Calculated properties

Within r2SCAN, Ni segregated at the Σ5 (310)[001] symmetric tilt grain boundary in fcc Al (one solute atom per 1.01 nm²) (remark: this method missed its lab check; may depend on the cell's size) is found to have a solute segregation energy to the lowest-energy site from a substitutional site in bulk Al (negative if bound) of -0.93 eV.